Calculated properties

crystal & symmetry & case & theory & enthalpy of dissolution per Nb atom [eV] & dissolution energy of niobium at saturation [eV] & misfit volume of Nb [Å^3] \\
\hline
Hf$_{2}$Zr$_{2}$N$_{3}$ & C2/m & dilute Nb solute & r2SCAN & 0.64 & 0.64 & -2.3 \\
Ti$_{4}$BN$_{2}$ & Cmcm & dilute Nb solute & r2SCAN & 0.05 & 0.27 & 2.0 \\
Ti$_{3}$B$_{4}$ & Immm & dilute Nb solute & r2SCAN & -0.21 & -0.03 & 1.8 \\
HfRhSi & Pnma & dilute Nb solute & r2SCAN & -1.14 & -0.03 & -3.1 \\
V$_{2}$Mo$_{2}$C$_{3}$ & C2/m & dilute Nb solute & r2SCAN & -0.95 & 0.13 & 1.6 \\
Zr5BN4 & I4/m & dilute Nb solute & r2SCAN & 0.81 & 1.10 & -3.6 \\
Ta4SiC2 & Cmcm & dilute Nb solute & r2SCAN & -1.08 & 0.09 & 0.6 \\
Ta$_{5}$Mo$_{4}$Fe & P4/mmm & dilute Nb solute & r2SCAN & 0.05 & 0.06 & 0.0 \\
ZrMoN & P4/nmm & dilute Nb solute & r2SCAN & -1.49 & -0.03 & -3.6 \\
Ti$_{4}$N & Cmmm & dilute Nb solute & r2SCAN & 0.29 & 0.29 & 1.6 \\
Zr$_{6}$Ga$_{2}$C & P2$_{1}$/c & dilute Nb solute & r2SCAN & 0.29 & 0.29 & -5.2 \\
Ti4MoC5 & R-3m & dilute Nb solute & r2SCAN & -1.94 & -0.35 & 2.2 \\
Ta$_{2}$SiC & P6$_{3}$/mmc & dilute Nb solute & r2SCAN & -1.04 & 0.13 & 0.1 \\
HfTi$_{5}$N$_{5}$ & C2/m & dilute Nb solute & r2SCAN & 0.29 & 0.29 & 1.6 \\
Zr$_{8}$N$_{5}$ & P$\bar{4}$m2 & dilute Nb solute & r2SCAN & 0.44 & 0.44 & -3.3 \\